Computed values

ωB97M-V//PBE0-D3(BJ) predicts that gaseous RuCpEt(CO)2 has a ground-state spin multiplicity (2S+1) of 1.

ωB97M-V//ωB97X-D3(BJ) predicts that gaseous MoCp2Cl2 (name: dichlorobis(cyclopentadienyl)molybdenum) has a multiplicity of the electronic ground state of 1.

ωB97M-V//PBE0-D3(BJ) gives gaseous Mo(NEt2)5 a ground-state spin multiplicity (2S+1) of 2.

ωB97M-V//ωB97X-D3(BJ) gives gaseous HfCl(NMe2)2⁻ (anion of: chlorobis(dimethylamido)hafnium) a multiplicity of the electronic ground state of 1.

ωB97M-V//ωB97X-D3(BJ) gives gaseous Mo(CO)(CNMe)⁺ (cation of: carbonyl(methyl isocyanide)molybdenum) a multiplicity of the electronic ground state of 6.

ωB97M-V//ωB97X-D3(BJ) predicts that gaseous HfOF⁺ (cation of: fluorooxohafnium) has a multiplicity of the electronic ground state of 1.

ωB97M-V//ωB97X-D3(BJ) gives gaseous Fe(dmbd)(CO)2⁻ (anion of: dicarbonyl(2,3-dimethylbutadiene)iron) a multiplicity of the electronic ground state of 2.

ωB97M-V//ωB97X-D3(BJ) gives gaseous W(CO)5(PH3)⁻ (anion of: pentacarbonyl(phosphine)tungsten) (remark: the ion is at best metastable) a multiplicity of the electronic ground state of 2.